ωB97M-V/SMD//B3LYP-D4 with no outer waters gives [Au(C2O4)(OH)]2− in water (linear, singlet, ligand bound by 1 carboxyl O; ligand, in any protonation state: oxalate) a Wiberg bond order between gold and the coordinated carboxyl oxygen of 0.32 and a Wiberg index W_Au–OH of 0.44.